Calculated properties

With r2SCAN, we obtain for an O atom (bonded to 1 In and 3 Zn; 3.90 Å from the defect) at an O vacancy (charge +2; the missing O was bonded to 1 Ga and 3 Zn; nearest metals Zn at 2.2 Å, Zn at 2.4 Å, Ga at 2.4 Å, Zn at 2.6 Å and Ga at 3.1 Å) in In-Ga-Zn oxide (amorphous, 1:1:4 metal atomic ratio) (remark: such values missed their lab check; a learned potential made the glass) a ¹⁷O quadrupolar coupling constant C_Q of -3.30 MHz and an electric-field-gradient (EFG) asymmetry η of 0.04. With r2SCAN, we obtain for an O atom (bonded to 1 In and 2 Ga; 2.48 Å from the defect) at interstitial H (charge -1; as H on metal; nearest metals Ga at 1.8 Å, In at 1.9 Å, In at 2.7 Å, Ga at 2.9 Å and Ga at 3.4 Å) in amorphous indium gallium oxide with an atomic In:Ga ratio of 1:2 (remark: such values missed their lab check; a learned potential made the glass; usually not the lowest form at this charge) a ¹⁷O quadrupolar coupling constant C_Q of 3.98 MHz and an electric-field-gradient (EFG) asymmetry η of 0.55. With r2SCAN, we obtain for an O atom (bonded to 1 In and 2 Ga; 2.82 Å from the defect) at an O vacancy holding one H (charge +1; as H on metal; the missing O was bonded to 3 In and 1 Zn; nearest metals Zn at 2.1 Å, In at 2.1 Å, In at 2.6 Å, In at 2.8 Å and Ga at 3.0 Å) in amorphous InGaZnO4 (remark: such values missed their lab check; a learned potential made the glass; the structure isn't a minimum in HSE06) a ¹⁷O quadrupolar coupling constant C_Q of 5.42 MHz and an electric-field-gradient (EFG) asymmetry η of 0.07. Calculations on an O atom (bonded to 3 Ga and 1 Zn; 3.56 Å from the defect) at interstitial H (charge +1; as a hydroxyl; nearest metals Ga at 2.4 Å, Zn at 2.4 Å, Ga at 2.6 Å, Ga at 3.1 Å and Ga at 3.2 Å) in amorphous gallium zinc oxide with an atomic Ga:Zn ratio of 5:1 with HSE06 on r2SCAN geometries (remark: such values missed their lab check; a learned potential made the glass) yield a ¹⁷O quadrupolar coupling constant C_Q of 3.88 MHz. With r2SCAN with semicore states, we obtain for an O atom (bonded to 2 In, 1 Ga and 1 Zn at 1.99 to 2.29 Å) in In-Ga-Zn oxide (amorphous, 2:1:1 metal atomic ratio) (no defects, quench #2) (remark: such values missed their lab check; a learned potential made the glass) a ¹⁷O quadrupolar coupling constant C_Q of 2.58 MHz. Calculations on an O atom (bonded to 2 In, 1 Ga and 1 Zn at 1.86 to 2.33 Å) in amorphous In-Ga-Zn oxide (In:Ga:Zn = 4:2:3) (defect-free, quenched sample 3) with HSE06 on r2SCAN geometries (remark: such values missed their lab check; a learned potential made the glass) yield a ¹⁷O quadrupolar coupling constant C_Q of -2.51 MHz. With HSE06 on r2SCAN geometries, we obtain for an O atom (bonded to 4 In; 3.93 Å from the defect) at interstitial H (charge +1; as a hydroxyl; nearest metals In at 2.6 Å, Zn at 2.6 Å, In at 2.6 Å, In at 2.6 Å and In at 2.7 Å) in In-Ga-Zn oxide (amorphous, 5:1:3 metal atomic ratio) (remark: such values missed their lab check; a learned potential made the glass) a ¹⁷O quadrupolar coupling constant C_Q of 2.50 MHz. Calculations on an O atom (bonded to 1 In and 3 Zn; 3.78 Å from the defect) at interstitial H (charge +1; as a hydroxyl; nearest metals Zn at 2.5 Å, Zn at 2.5 Å, Zn at 2.6 Å, Zn at 2.6 Å and Zn at 2.6 Å) in amorphous In-Zn oxide (In:Zn = 1:3) with HSE06 on r2SCAN geometries (remark: such values missed their lab check; a learned potential made the glass; includes a lasting rearrangement of the glass) yield a ¹⁷O quadrupolar coupling constant C_Q of -2.67 MHz. Calculations on an O atom (bonded to 2 In and 1 Ga at 1.85 to 2.15 Å) (the lower in coupling of 2 such) in amorphous indium gallium oxide with an atomic In:Ga ratio of 2:1 (no defects, quench #2) with LAK on r2SCAN geometries (remark: such values missed their lab check; a learned potential made the glass) yield a ¹⁷O quadrupolar coupling constant C_Q of 4.10 MHz. Calculations on an O atom (bonded to 1 In, 1 Ga and 2 Zn at 1.88 to 2.31 Å) in In-Ga-Zn oxide (amorphous, 1:1:2 metal atomic ratio) (no defects, quench #5) with HSE06 on r2SCAN geometries (remark: such values missed their lab check; a learned potential made the glass; the sign means little, as η is near 1) yield a ¹⁷O quadrupolar coupling constant C_Q of -3.59 MHz. With HSE06 on r2SCAN geometries, we obtain for an O atom (bonded to 2 In, 1 Ga and 1 Zn; 3.33 Å from the defect) at an O vacancy (charge 0; the missing O was bonded to 3 In and 1 Ga; nearest metals In at 1.4 Å, Ga at 2.1 Å, In at 2.3 Å, In at 2.6 Å and Zn at 3.3 Å) in In-Ga-Zn oxide (amorphous, 3:2:1 metal atomic ratio) (remark: such values missed their lab check; a learned potential made the glass; it may ionize in a larger cell) a ¹⁷O quadrupolar coupling constant C_Q of -2.94 MHz. With r2SCAN, we obtain for an O atom (of a hydroxyl; neighbours Zn at 2.07 Å (which has 5 O), In at 2.23 Å (6 O), In at 2.30 Å (6 O); H at 0.986 Å; 0.99 Å from the defect) at interstitial H (charge +1; as a hydroxyl; nearest metals In at 2.3 Å, Zn at 2.5 Å, In at 2.6 Å, Zn at 3.0 Å and In at 3.1 Å) in In-Ga-Zn oxide (amorphous, 2:1:3 metal atomic ratio) (remark: such values missed their lab check; a learned potential made the glass) a ¹⁷O quadrupolar coupling constant C_Q of -4.67 MHz and an electric-field-gradient (EFG) asymmetry η of 0.39. With LAK on r2SCAN geometries, we obtain for an O atom (bonded to 2 In and 1 Zn; 3.05 Å from the defect) at interstitial H (charge -1; as a hydroxyl; nearest metals Ga at 2.4 Å, Zn at 2.6 Å, In at 2.7 Å, In at 2.7 Å and Zn at 3.0 Å) in In-Ga-Zn oxide (amorphous, 1:3:6 metal atomic ratio) (remark: such values missed their lab check; a learned potential made the glass; metals trap two of the electrons, and in HSE06 such forms are almost never as stable as charge +1; the sign means little, as η is near 1) a ¹⁷O quadrupolar coupling constant C_Q of -4.14 MHz. Calculations on an O atom (bonded to 2 In and 2 Zn at 1.98 to 2.38 Å) in In-Ga-Zn oxide (amorphous, 5:1:6 metal atomic ratio) (no defects, quench #1) with LAK on r2SCAN geometries (remark: such values missed their lab check; a learned potential made the glass; the sign means little, as η is near 1) yield a ¹⁷O quadrupolar coupling constant C_Q of 4.26 MHz. With LAK on r2SCAN geometries, we obtain for an O atom (bonded to 3 In and 1 Ga at 1.86 to 2.60 Å) in In-Ga-Zn oxide (amorphous, 3:1:1 metal atomic ratio) (no defects, quench #3) (remark: such values missed their lab check; a learned potential made the glass) a ¹⁷O quadrupolar coupling constant C_Q of -3.52 MHz. Calculations on an O atom (bonded to 4 In at 2.11 to 2.30 Å) (the higher in coupling of 2 such) in amorphous In2O3 (a-In2O3) (no defects, quench #3) with r2SCAN (remark: such values missed their lab check; a learned potential made the glass) yield a ¹⁷O quadrupolar coupling constant C_Q of 2.28 MHz and an electric-field-gradient (EFG) asymmetry η of 0.23. Calculations on an O atom (bonded to 3 In and 1 Zn at 1.97 to 2.40 Å) in amorphous In-Zn oxide (In:Zn = 1:2) (defect-free, quenched sample 1) with r2SCAN (remark: such values missed their lab check; a learned potential made the glass) yield a ¹⁷O quadrupolar coupling constant C_Q of 2.83 MHz and an electric-field-gradient (EFG) asymmetry η of 0.49. With HSE06 on r2SCAN geometries, we obtain for an O atom (bonded to 3 In at 2.06 to 2.19 Å) in amorphous In-Ga-Zn oxide (In:Ga:Zn = 10:1:1) (defect-free, quenched sample 1) (remark: such values missed their lab check; a learned potential made the glass) a ¹⁷O quadrupolar coupling constant C_Q of 2.18 MHz. With HSE06 on r2SCAN geometries, we obtain for an O atom (bonded to 4 In at 2.12 to 2.24 Å) in amorphous indium gallium oxide with an atomic In:Ga ratio of 3:1 (no defects, quench #2) (remark: such values missed their lab check; a learned potential made the glass) a ¹⁷O quadrupolar coupling constant C_Q of -2.41 MHz. Calculations on an O atom (bonded to 1 In and 2 Ga; 2.35 Å from the defect) at an O vacancy (charge +2; the missing O was bonded to 3 Ga; nearest metals Ga at 1.7 Å, Ga at 2.1 Å, Ga at 2.2 Å, Ga at 2.4 Å and Ga at 3.2 Å) in amorphous In-Ga oxide (In:Ga = 1:5) with r2SCAN (remark: such values missed their lab check; a learned potential made the glass) yield a ¹⁷O quadrupolar coupling constant C_Q of 3.95 MHz and an electric-field-gradient (EFG) asymmetry η of 0.60. With HSE06 on r2SCAN geometries, we obtain for an O atom (bonded to 3 In and 1 Zn; 2.46 Å from the defect) at an O vacancy holding two H (charge 0; as two H on metals; the missing O was bonded to 3 In and 1 Zn; nearest metals Zn at 1.9 Å, In at 2.1 Å, In at 2.2 Å, In at 2.7 Å and Zn at 3.2 Å) in amorphous indium zinc oxide with an atomic In:Zn ratio of 1:1 (remark: such values missed their lab check; a learned potential made the glass) a ¹⁷O quadrupolar coupling constant C_Q of 1.52 MHz. With r2SCAN, we obtain for an O atom (bonded to 3 In and 1 Ga at 2.09 to 2.27 Å) in In-Ga-Zn oxide (amorphous, 4:1:1 metal atomic ratio) (no defects, quench #2) (remark: such values missed their lab check; a learned potential made the glass) a ¹⁷O quadrupolar coupling constant C_Q of -3.58 MHz and an electric-field-gradient (EFG) asymmetry η of 0.48. Calculations on an O atom (neighbours Ga at 1.84 Å (which has 4 O), In at 2.03 Å (5 O), Zn at 2.13 Å (5 O); 2.58 Å from the defect) at interstitial H (charge -1; as H on metal; nearest metals Zn at 1.7 Å, In at 1.8 Å, Ga at 2.8 Å, In at 3.2 Å and Zn at 3.2 Å) in amorphous In-Ga-Zn oxide (In:Ga:Zn = 1:3:2) with r2SCAN (remark: such values missed their lab check; a learned potential made the glass; the structure isn't a minimum in HSE06; usually not the lowest form at this charge) yield a ¹⁷O quadrupolar coupling constant C_Q of 2.68 MHz and an electric-field-gradient (EFG) asymmetry η of 0.80.